When an In atom (bonded to 6 O; 2.99 Å from the defect) at interstitial H (charge -1; as H on metal; nearest metals In at 1.9 Å, In at 2.1 Å, Ga at 2.8 Å, In at 3.0 Å and Ga at 3.0 Å) in amorphous multicomponent oxide with In, Ga and Zn cations in a mole ratio of 1:4:1 is calculated with HSE06 on r2SCAN geometries (remark: such values missed their lab check, which had only other elements; a learned potential made the glass; usually not the lowest form at this charge), the ¹¹⁵In C_Q is -189 MHz.
We ran LAK on r2SCAN geometries on an In atom (bonded to 5 O; to 6 O without the defect; 2.51 Å from the defect) at an O vacancy (charge +2; the missing O was bonded to 4 In; nearest metals In at 2.5 Å, In at 2.6 Å, In at 2.7 Å, In at 2.8 Å and Ga at 2.9 Å) in amorphous InGaO_x (In/Ga = 3/1) (remark: such values missed their lab check, which had only other elements; a learned potential made the glass) and found that its ¹¹⁵In C_Q is -364 MHz.
When an In atom (bonded to 5 O; to 6 O without the defect; 3.97 Å from the defect) at an O vacancy holding one H (charge -1; as H on metal; the missing O was bonded to 2 In and 2 Ga; nearest metals In at 1.6 Å, In at 2.0 Å, Ga at 2.2 Å, Ga at 3.0 Å and Ga at 3.3 Å) in amorphous In-Ga oxide (In:Ga = 2:1) is calculated with LAK on r2SCAN geometries (remark: such values missed their lab check, which had only other elements; a learned potential made the glass; it may ionize in a larger cell; metals trap two of the electrons, and in HSE06 such forms are almost never as stable as charge +1; includes a lasting rearrangement of the glass), the ¹¹⁵In C_Q is 228 MHz.
When an In atom (bonded to 5 O; to 6 O without the defect; 2.40 Å from the defect) at an O vacancy (charge +2; the missing O was bonded to 3 In and 1 Zn; nearest metals Zn at 2.0 Å, In at 2.4 Å, In at 2.5 Å, In at 2.6 Å and In at 3.3 Å) in amorphous InZnO_x (In/Zn = 2/1) is calculated with DFT-r2SCAN (remark: such values missed their lab check, which had only other elements; a learned potential made the glass), the ¹¹⁵In C_Q is 180 MHz and the asymmetry parameter η of the electric field gradient tensor is 0.48.
We ran DFT-r2SCAN on an In atom (with a share of the trapped electrons; neighbours O at 2.09, 2.38, 2.38, 2.39 and 2.48 Å; nearest metal Zn at 2.75 Å; 2.98 Å from the defect) at interstitial H (charge -1; as a hydroxyl; nearest metals Zn at 2.4 Å, Zn at 2.5 Å, Zn at 2.8 Å, Zn at 2.8 Å and Zn at 2.8 Å) in amorphous InZnO_x (In/Zn = 1/1) (remark: such values missed their lab check, which had only other elements; a learned potential made the glass; it may ionize in a larger cell; metals trap two of the electrons, and in HSE06 such forms are almost never as stable as charge +1) and found that its ¹¹⁵In C_Q is -353 MHz and its asymmetry parameter η of the electric field gradient tensor is 0.04.
When an In atom (with a share of the trapped electrons; neighbours O at 2.13, 2.17, 2.31 and 2.51 Å; nearest metal In at 2.84 Å; 1.59 Å from the defect) at an O vacancy holding one H (charge -1; as H on metal; the missing O was bonded to 2 In and 2 Zn; nearest metals In at 1.6 Å, In at 2.0 Å, Zn at 2.1 Å, Zn at 3.2 Å and Zn at 3.5 Å) in amorphous multicomponent oxide with In, Ga and Zn cations in a mole ratio of 5:1:3 is calculated with LAK on r2SCAN geometries (remark: such values missed their lab check, which had only other elements; a learned potential made the glass; metals trap two of the electrons, and in HSE06 such forms are almost never as stable as charge +1), the ¹¹⁵In C_Q is 285 MHz and the asymmetry parameter η of the electric field gradient tensor is 0.82.
We ran HSE06 on r2SCAN geometries on an In atom (bonded to 6 O; 3.99 Å from the defect) at an O vacancy holding one H (charge +1; as H on metal; the missing O was bonded to 2 In and 2 Ga; nearest metals Ga at 1.9 Å, Ga at 2.2 Å, In at 2.4 Å, In at 2.4 Å and Zn at 3.5 Å) in amorphous multicomponent oxide with In, Ga and Zn cations in a mole ratio of 2:3:1 (remark: such values missed their lab check, which had only other elements; a learned potential made the glass; the sign means little, as η is near 1) and found that its ¹¹⁵In C_Q is 137 MHz.
When an In atom (bonded to 5 O at 2.04 to 2.21 Å) in amorphous multicomponent oxide with In, Ga and Zn cations in a mole ratio of 3:1:1 (pristine, quenched model 8) is calculated with HSE06 on r2SCAN geometries (remark: such values missed their lab check, which had only other elements; a learned potential made the glass), the ¹¹⁵In C_Q is 93 MHz.